{"formula": "ScNi2P2", "sg": "I4/mmm", "xc": "HSE06", "remark": "doubtful: it includes the strain energy of another functional's geometry", "E_f [eV/atom]": -1.06}
{"formula": "Zn2Cd3Te5 (010) surface", "sg": "Cm", "case": "8.9 Å slab", "xc": "PBEsol", "γ_surf [J/m2]": 0.27}